DFT results

HSE06 run on In2PSb [I-42d, tetragonal] finished: conduction-band effective mass = 0.05 mₑ
PET-MAD-S 1.6 (machine-learned potential) run on Hf3ZrSe3Te5 [P3m1], Cl substituting for Te (site 1 of 5), 1 in 20 (remark: doubtful: it includes the strain energy of another functional's geometry) finished: substitution energy E_sub = -1.43 eV
PBEsol run on Ta2Nb9 [C2/m], (001) surface, 6.2 Å film finished: γ_surf = 2.77 J m-2
r²SCAN run on V4CrMn [P4/mmm] finished: DOS within ~0.2 eV of E_F = 0.836 states/eV per atom
HSE03 run on tricopper silicide (Cu3Si) [Pm-3m, cubic], (111) slab, 4.2 Å film finished: computed band gap = 0.00 eV
r²SCAN run on CdZnO2(110) [Cmc2_1, orthorhombic], 9.1 Å film (remark: doubtful: the cells may differ in a second way, such as a distortion that only some of them made, so their differences needn't come from the stated change) finished: γ_surf = 1.01 J m-2
BEEF-vdW run on Ba3Ag7In2 [R-3m, rhombohedral] finished: DOS within ~0.4 eV of E_F = 0.520 states/eV per atom
PET-OMat-S (machine-learned potential) run on Mg15Sc [P-6m2, hexagonal], Li at the Mg position (site 3 of 5), 1 in 45 finished: substitution energy E_sub = 0.06 eV